{"compound": "amorphous InGaZnO4", "system": "O atom (bonded to 1 In, 1 Ga and 1 Zn; 2.87 Å from the defect) at an O vacancy holding one H (charge +1; as H on metal; the missing O was bonded to 1 In, 2 Ga and 1 Zn; nearest metals Zn at 2.0 Å, Ga at 2.2 Å, In at 2.3 Å, Zn at 3.3 Å and Ga at 3.4 Å)", "method": "HSE06 on r2SCAN geometries", "remark": "such values missed their lab check; a learned potential made the glass; includes a lasting rearrangement of the glass", "¹⁷O quadrupole coupling C_Q (eQV_zz/h) [MHz]": 5.71}